Calculated properties

1. amorphous InGaZnO4 of low density (4.75 g/cm³), In atom (neighbours O at 2.09, 2.09, 2.14, 2.15 and 2.20 Å; nearest metal Ga at 2.79 Å; 4.57 Å from the defect) at an O vacancy (charge +1; the missing O was bonded to 1 In and 2 Ga; nearest metals Ga at 1.9 Å, In at 2.2 Å, Ga at 2.6 Å, Zn at 3.2 Å and Zn at 3.3 Å): HSE06 on r2SCAN geometries (remark: a learned potential made the glass; this form is never the stable one in HSE06) s contribution to the local spin moment in the PAW sphere 0.005 electrons, np↑ − np↓ within the atomic PAW sphere 0.002 electrons, local d spin magnetization in the PAW sphere 0.001 electrons
2. gaseous Zr(O)H2, name: dihydridooxozirconium: CCSD(T)//ωB97X-D3(BJ) (remark: not checked against measurements) vertical ionization potential 10.16 eV, adiabatic ionization energy (AIE) including structural rearrangement of the cation 7.56 eV, vertical electron affinity 1.25 eV, adiabatic electron affinity (AEA) 1.39 eV, vertical electron detachment energy of the anion 1.42 eV
3. wurtzite ZnO (P63mc), Al on Zn's site next to a vacancy of Zn, charge +1, spin 1, about Cs symmetry, nucleus: Al with 4 O at 1.73 to 1.81 Å, part of the defect, 4.8 Å from the atom with the most spin: PBEsol on HSE06 geometries aluminum-27 nuclear quadrupole coupling eQV_zz/h -5.67 MHz, atomic spin population (Voronoi partitioning) 0.000 electrons
4. aqueous wet-etch step in which HF breaks the Ge-H bond of GeH(GeH₃)₂-H (a cluster model for germanium), no further explicit waters, etchant at 1 mol/L, direct path with no adduct: r2SCAN-D4/SMD//B3LYP-D4 (remark: this method missed its lab check; ωB97M-V's barriers for Ge and SiGe are far above those from measured etch rates) ΔG‡ at 25 °C (maximum rise in G from the reactants or any prior minimum) 162.4 kJ/mol, log10 k (Eyring, per bond, k in s⁻¹, 25 °C, 1 M etchant) -15.6
5. polar o-phase (Pca21) ZrO₂ (111) film with 6 layers of metal ions and vacuum on both sides, polar c axis, 1×2 supercell, 2 OH⁻ adsorbed on the positive surface and as many H⁺ on the negative surface per 92 Å² cell: one-shot HSE06 on r2SCAN+rVV10 orbitals and geometries (remark: not checked against measurements; sensitive to the arrangement of H; the k-mesh can miss a band edge) electron affinity from the bulk CBM at the positive polar surface 1.84 eV, electron affinity χ of the negatively poled surface, referenced to the bulk conduction band minimum 1.58 eV
6. gaseous TeI, name: tellurium monoiodide: ωB97M-V//ωB97X-D3(BJ) (remark: not checked against measurements) vertical ionization potential 8.48 eV, adiabatic ionization potential 8.48 eV, adiabatic electron affinity (AEA) 2.35 eV
7. Ge–Sn bond cleavage in GeH₂(OH)-SnH₃ (a cluster model of GeSn) by OH⁻ in aqueous solution, adduct-free direct pathway, 1 M etchant, 3 added explicit waters: r2SCAN-D4/SMD//B3LYP-D4 (remark: this method missed its lab check) ΔG‡ at 25 °C (maximum rise in G from the reactants or any prior minimum) 70.3 kJ/mol, log10 k (Eyring, per bond, k in s⁻¹, 25 °C, 1 M etchant) 0.5
8. breakdown of Mo(C₆H₆)(CO)₂ already adsorbed on molybdenum (110) into Mo(C₆H₆)(CO)* and CO*: r2SCAN+rVV10//rev-vdW-DF2 (remark: this method puts whole depositions too far uphill; close to its periodic image, so may depend on the cell's size) reaction energy for separately adsorbed reactants and products -0.12 eV
9. tetragonal BaTiO3 (P4mm), interstitial Si: r2SCAN with HSE06 band edges (remark: the perfect host is probably unstable at 0 K; a further charge may be stable; a lower state may be missing) most positive thermodynamically stable charge state 4 e, lowest stable defect charge state 0.00 e
10. amorphous HfO₂ surface with an OH density of 6.7 nm⁻², reaction O-H* + Hf(NEtMe)4 → O-Hf(NEtMe)3* + HNEtMe (Hf(NEtMe)4 = tetrakis(ethylmethylamido)hafnium) at a full inhibitor layer of acetic acid (bound by AcOH + OH* → C2H3O2* + H2O; 6.7 per nm²), less one molecule per cell,, 1.19 nm² supercell: ωB97M-V//r2SCAN+rVV10 (remark: not checked against measurements; a surface atom is drawn up, over an unknown barrier; one patch of a glass that a learned potential made; the separated products may be too high) reaction energy including product desorption, relative to the separated reactants -1.10 eV
11. initially clean Cu(100) after adsorption of 23.7 O atoms per nm², reaction O(g) → O(surface), 1.01 nm² surface cell: RPBE//r2SCAN+rVV10 (remark: r2SCAN+rVV10 missed its lab check; a rebuilt layer, which a real surface needn't reach; its electronic state is in doubt; r2SCAN+rVV10's magnetism here may be an artefact) average reaction energy from zero to this coverage -3.80 eV
12. amorphous HfO2 on amorphous InGa3Zn2O8, In atom (bonded to 5 O at 2.06 to 2.22 Å; 2.2 Å from the defect's centre; 1.0 Å into the amorphous InGa3Zn2O8 from the interface) at an O vacancy (charge +2; 2.5 Å into the amorphous InGa3Zn2O8 from the interface) in a stack: HSE06 ΔSCF (remark: atoms' shifts narrowly missed their lab check; one small model of the interface; includes a wider rearrangement of the stack) ΔEB(In 3d) relative to the same atom in the defect-free system 0.88 eV